DFT results

With DFT-r2SCAN, we obtain for ScTiCu<sub>4</sub>ZnAl (No. 123) a magnitude of e²qQ/h at the Ti site of 0.420 MHz, a max. NQR freq. (Ti) of 0.090 MHz, a V<sub>zz</sub> at the Cu nucleus of -0.26 ×10²¹ V/m², a Cu-site field-gradient asymmetry parameter of 0.24, a magnitude of e²qQ/h at the Cu site of 1.37 MHz and a max. NQR freq. (Cu) of 0.689 MHz. With DFT-r2SCAN, we obtain for La<sub>2</sub>Ir<sub>4</sub>PtGe<sub>3</sub> (lanthanum iridium platinum germanide) (No. 115) a distance between the nearest iridium and germanium atoms of 2.44 Å, a distance between the nearest iridium and platinum atoms of 2.58 Å and a distance between the nearest lanthanum and iridium atoms of 3.21 Å. With r²SCAN+U shifted to the HSE06 gap, we obtain for ilmenite NiTiO<sub>3</sub> a static refractive index n(0) of 2.24, an ion-clamped dielectric constant of 5.04, a RI at 589 nm of 2.32, a birefringence Δn at long wavelengths of 0.124, a Δn at 589 nm of 0.137 and an Abbe number of 22. With DFT-r2SCAN, we obtain for CaPdGa<sub>2</sub>Al<sub>4</sub> intermetallic (No. 123) a calculated bandgap of 0.00 eV. Calculations on Tl<sub>4</sub>VSe<sub>4</sub> (thallium vanadium selenide) (No. 121) with r²SCAN+rVV10 yield a μ<sub>0M</sub> of 0.038 T and a P(E<sub>F</sub>) of 100 %. With r²SCAN+U, we obtain for Li<sub>4</sub>MnGeO<sub>6</sub> (No. 5) an average partial charge on lithium by Bader partitioning of 0.90 e, an average partial charge on manganese by Bader partitioning of 1.98 e, an average partial charge on germanium by Bader partitioning of 2.50 e and an average partial charge on oxygen by Bader partitioning of -1.35 e. With DFT-r2SCAN, we obtain for SrMg<sub>2</sub>Ni intermetallic (No. 63) a ΔH<sub>f</sub> of -0.06 eV per atom. Calculations on Ba<sub>2</sub>InTiO<sub>6</sub> (barium indium titanium oxide) (No. 225) with DFT-r2SCAN yield a Curie point of 141 K, a magnetic transition temperature (MFA) of 173 K, a Curie–Weiss temperature of 173 K and a magnon bandwidth W of 782 meV. Calculations on Ca<sub>2</sub>AsAt (No. 166) with DFT-HSE06 yield a calculated E<sub>g</sub>^dir of 2.38 eV, a calculated SOC-corrected band gap of 2.08 eV and a calculated direct gap E<sub>g</sub>,dir with spin-orbit coupling included of 2.19 eV. With r²SCAN+rVV10, we obtain for Na<sub>2</sub>PbUSe<sub>4</sub> (sodium lead uranium selenide) (No. 10) an abs(m<sub>spin</sub>) on U (SOC) of 1.89 Bohr magnetons. With DFT-r2SCAN, we obtain for Y<sub>3</sub>Mn<sub>2</sub>Fe<sub>7</sub> intermetallic (No. 166) a worst-axis resistivity scaling figure of merit ρ<sub>0</sub> × λ of 46.0 ×10⁻¹⁶ Ω m² and a transport spin polarisation of 46 %. With DFT-r2SCAN, we obtain for Nb<sub>3</sub>AsS<sub>3</sub> (No. 176) a ΔH<sub>f</sub> of -1.13 eV per atom. With r²SCAN shifted to the HSE06 gap+SOC, we obtain for BiCdSe2Cl (C2/m) a static refractive index n(0) of 3.05, an ion-clamped dielectric constant of 9.29, a RI at 589 nm of 3.93, a birefringence Δn at long wavelengths of 0.517, a Δn at 589 nm of 1.303 and an energy at which direct absorption first reaches 1 per micrometre of 1.96 eV. With r²SCAN+rVV10, we obtain for Tm<sub>2</sub>Te<sub>5</sub> (thulium telluride) (No. 63) a N_5d(E<sub>F</sub>) of Tm in states/(eV·Tm atom) of 0.038, a N_5s(E<sub>F</sub>) of Te in states/(eV·Te atom) of 0.014 and a N_5p(E<sub>F</sub>) of Te in states/(eV·Te atom) of 0.18. Calculations on VRuGa intermetallic (No. 107) with DFT-r2SCAN yield a calculated bandgap of 0.00 eV. Calculations on Na<sub>3</sub>Fe<sub>2</sub>Se<sub>4</sub> (sodium iron selenide) (No. 62) with DFT-r2SCAN yield an antiferromagnetic ordering temperature of 212 K, a magnetic transition temperature (MFA) of 993 K, a Curie–Weiss temperature of -307 K, a magnon bandwidth W of 142 meV, a largest spin-wave velocity of 38 km s⁻¹ and a minimum magnon velocity v<sub>min</sub> of 12 km s⁻¹.